Calculations on H in an interstitial position adjacent to a Ti dopant on a Hf site in HZO (Pc) (polar orthorhombic phase, Hf and Zr in alternate (001) planes, charge -2, spin 1/2, about C1 symmetry, nucleus: Ti with 7 O at 2.05 to 2.51 Å, part of the defect and with the most spin) with DD-PBE0 on HSE06 geometries (remark: not checked against measurements) yield a nuclear quadrupole coupling constant C_Q of ⁴⁷Ti of 47.8 MHz. With GGA-PBEsol, we obtain for the band of the bend of OH bonded to two Hf (the lower in wavenumber of 2 such; one mode per cell) at the reacting site after the step O-H* + ZrCl4 → O-ZrCl3* + HCl on hydroxylated monoclinic HfO2(-111), with 2.3 terminal OH and 2.3 bridging OH per nm² (1.3 nm² cell) (remark: not checked against measurements; the product may have lower forms) an infrared band strength per cell for out-of-plane polarisation of 12 km/mol. With PBEsol on HSE06 geometries, we obtain for a N dopant on an O site adjacent to an Ag dopant on a Zn site in zincite (zinc oxide) (charge +1, spin 1/2, about Cs symmetry, nucleus: O with 4 Zn at 1.93 to 2.03 Å, 4.8 Å from the atom with the most spin) (remark: this charge is never the stable one; the ground state is unsure) a ¹⁷O A_iso of 2.83 MHz, an anisotropic part b of the ¹⁷O hyperfine interaction (A∥ = a_iso + 2b) of 1.57 MHz, a ¹⁷O quadrupole coupling constant of -1.54 MHz and a net spin within the atom's Voronoi cell of -0.010 electrons. Calculations on the removal of one surface atom as CCl(g) on diamond(100)-(2×1), with one H on each dimer atom, after replacing 11.9 H per nm² by Cl (1.01 nm² cell) with RPBE//r2SCAN+rVV10 (remark: not checked against measurements; an upper bound) yield an energy cost of removal at the easiest site found, with any ligands abstracted from the surface of 5.52 eV. Calculations on the third intermediate in the aqueous cleavage of the Si-N bond of Si(OSiH3)2(NH2)-NHSiH3 (a cluster model of silicon oxynitride) by HF with HCl (3 further explicit waters, etchant at 1 mol/L, its parts already together, associative path; at this point: adduct) with ωB97M-V/SMD//B3LYP-D4 yield a Wiberg index of the scissile Si–N bond to the leaving group of 0.46, an IAO-derived charge of the silicon center of 1.83 e, an IAO partial charge of the leaving nitrogen atom of -0.92 e and a Wiberg bond index (WBI) for the new Si-F bond of 0.50. With LDA, we obtain for wurtzite GaN with Mg on 16.7% of the cation sites and Ti on 16.7% of the cation sites ((0001) film at 0% biaxial strain, one quasi-random Ga32Mg8Ti8N48 cell, uniform polarization reversal through the layered hexagonal structure) (remark: the same calculation in r2SCAN+rVV10 missed its lab check; real films switch at far lower fields) an intrinsic E_c from the steepest slope of the path (forward) of 28.0 MV/cm and an intrinsic coercive field from the maximum slope of the switching path, backward of 28.1 MV/cm. Calculations on CH3NC(CH3)NCH* → CH3NC(CH3)NC* + H* on Co(0001) with RPBE//rev-vdW-DF2 (remark: not checked against measurements) yield a surface reaction energy ΔE, each adsorbate in its own cell of -0.34 eV. Calculations on a Ga-site vacancy adjacent to a S dopant on a N site in hexagonal gallium nitride (charge 0, spin 1, about C1 symmetry, nucleus: Ga with 4 N at 1.93 to 1.97 Å, 1.93 Å from the atom with the most spin) with PBEsol on HSE06 geometries yield an e²qQ/h for ⁶⁹Ga of 15.5 MHz and a net spin within the atom's Voronoi cell of -0.003 electrons. With r2SCAN+rVV10, we obtain for the etch step *Al + *OH + HF(g) + HF(g) → *Al-F + HF(g) + H2O(g) (HF turning OH into H2O, with a second HF as the proton's relay) on hydroxylated (0001) face of α-phase Al2O3 carrying 15.3 × 10¹⁴ bridging OH/cm² (surface area of 1.37 nm² per cell) (remark: not checked against measurements) an E_rxn at the best site found, isolated reactants to isolated products of -0.74 eV. With PBEsol ΔSCF on r2SCAN+rVV10 geometries, we obtain for a C atom (bonded to H and 2 C, and to Si of the surface) of intact adsorbed RuCp2 on adsorbate-free β-Si3N4(0001) (at a coverage of 0.67/nm²) (remark: not checked against measurements; the surface is metastable, as it has a lower form; partly dissociated, with a bond stretched by over 18%) a core-level C 1s binding-energy shift (relative to C bonded to H, 2 C and Ru in gaseous RuCp2) of -0.49 eV. Calculations on an In atom (bonded to 5 O at 2.06 to 2.39 Å) in amorphous mixed oxide of indium, gallium and zinc in the atomic proportions 1:2:1 (non-defective cell, melt-quench realization 6) with LAK on r2SCAN geometries (remark: such values missed their lab check, which had only other elements; a learned potential made the glass) yield a quadrupole coupling constant C_Q of ¹¹⁵In of -320 MHz. With r2SCAN+rVV10, we obtain for a zero-bias junction of w-Al0.67Sc0.33N(0001) with Ti-terminated TiN(111) on both sides (8 cation planes thick, ordered alloy with zigzag chains of the rarer cation, rock-salt TiN strained to fit the film, single domain, with 1/3 O added for each outermost cation at its top interface, polarized away from the top interface, planes counted from the interface that the polarization points away from) (remark: not checked against measurements; the electrode is strained by up to 5.6%; an interface reacted) a layer-resolved density of states at E_F for cation layer 7 of 0.0078 per eV per cation and a layer-resolved density of states at E_F for cation layer 8 of 0.027 per eV per cation. With PBEsol ΔSCF on r2SCAN+rVV10 geometries, we obtain for a Ge atom (in C6H18Cl2GeSbSi2; bonded to 2 Cl and Sb, and to O of the surface) of the adsorbed product of the step O-GeCl3* + Sb(SiMe3)3 → O-GeCl2(Sb(SiMe3)2)* + SiMe3Cl (earlier: GeCl4 binds at O-H and loses Cl as HCl) on α-cristobalite SiO2(101) with 4.9 single silanols per nm² (coverage 0.61 per nm²) (remark: its lab check passed, but had no case like this; a 3p hole stands in for the 3d one; the product may have lower forms; less sure, as electrons probably drifted into a level that the hole pulls down) a Ge 3d5/2 BE (vs. E_vac of the adsorbate-free surface, one-point calibration to experiment) of 37.30 eV. Calculations on the reaction Ti(N(CH3)2)3* → Ti(N(CH3)2)2* + N(CH3)2* on Si/Ti-terminated C54-TiSi2(131) (axes a < b < c) with harmonic transition-state theory on optB88-vdW//rev-vdW-DF2 (remark: the same calculation in rev-vdW-DF2 missed its lab check on barriers) yield a log10(k_f/s⁻¹) at 200 °C of 1.4, a log10(k_f/s⁻¹) at 300 °C of 3.3, a log10(k_f/s⁻¹) at 400 °C of 4.7 and a 300 °C reverse rate constant per site at unit coverages, log10(k/s⁻¹) of 0.0. With LC-ωPBE-D3(BJ)/SMD//B3LYP-D4, we obtain for the cleavage of the Ge–Si bond by aqueous NH2O⁻ in the Ge(SiH3)2(OH)-SiH3 cluster model of SiGe (associative attack at 1 molar etchant, with 3 more water molecules included explicitly) (remark: this method missed its lab check; the change with temperature is unreliable; ωB97M-V's barriers for Ge and SiGe are far above those from measured etch rates) a log10 of the per-bond transition state theory rate in s⁻¹ at 80 °C in 1 M etchant of -3.9. Calculations on NH2 adsorbed on Ru(0001) precovered with 1.3 cod per nm² (1.59 nm² cell, cod: 1,5-cyclooctadiene) with rev-vdW-DF2 (remark: this method missed its lab check on clean surfaces; the clean surface's cell may differ in width) yield an adsorption energy penalty vs. the clean surface (positive = weaker binding) of 0.14 eV.